CoYGeSi (space group No. 63)
functional: PBEsol+DMFT
largest screened d-shell local moment in the paramagnetic phase: 0.087 μB
largest instantaneous d-shell magnetic moment: 1.329 μB
quasiparticle mass renormalization: 1.161

NiZr$_2$Si (space group No. 59)
functional: PBEsol+DMFT
largest screened d-shell local moment in the paramagnetic phase: 0.068 μB
largest instantaneous d-shell magnetic moment: 1.059 μB
quasiparticle mass renormalization: 1.063

Pt$_7$Cr (space group No. 139), +3% strain along the [001] axis, no transverse cell relaxation
functional: PBEsol+DMFT
largest screened d-shell local moment in the paramagnetic phase: 3.566 μB
largest instantaneous d-shell magnetic moment: 3.797 μB

TiMnAgS$_4$ (space group No. 74), -1.5% isotropic strain within the (001) plane
functional: PBEsol+DMFT
largest screened d-shell local moment in the paramagnetic phase: 3.839 μB
largest instantaneous d-shell magnetic moment: 3.966 μB

CrAg$_3$F$_7$ (space group No. 8), at the lattice parameters of Ag$_3$TiF$_7$
functional: PBEsol+DMFT
largest screened d-shell local moment in the paramagnetic phase: 2.891 μB
largest instantaneous d-shell magnetic moment: 3.007 μB

L10 MnPt
functional: PBEsol+DMFT
largest screened d-shell local moment in the paramagnetic phase: 3.754 μB
largest instantaneous d-shell magnetic moment: 3.886 μB

Ru$_5$Fe$_2$Si (space group No. 55)
functional: PBEsol+DMFT
remark: not the ground state
largest screened d-shell local moment in the paramagnetic phase: 1.880 μB
largest instantaneous d-shell magnetic moment: 2.431 μB

IrMo$_2$O$_6$ (space group No. 164), pressure: 5 GPa
functional: PBEsol+DMFT
remark: not the ground state
largest screened d-shell local moment in the paramagnetic phase: 1.842 μB
largest instantaneous d-shell magnetic moment: 2.178 μB